[r²SCAN] amorphous InGaZnO4 of low density (5.53 g/cm³), Zn atom (bonded to 3 O; to 4 O without the defect; 3.14 Å from the defect) at an O vacancy (charge +2; the missing O was bonded to 2 In and 1 Ga; nearest metals In at 2.4 Å, In at 2.5 Å, Ga at 2.9 Å, Ga at 3.0 Å and Zn at 3.1 Å) (remark: not checked against measurements; a learned potential made the glass; without the cell's charged background, about 0.2 eV higher per unit of positive charge; with the core hole its sign may differ): initial-state contribution to the Zn 1s binding energy shift from the average over Zn atoms in the defect-free film = 0.82 eV, initial-state contribution to the Zn 1s binding energy shift, referenced to the same atom with no defect present = 0.28 eV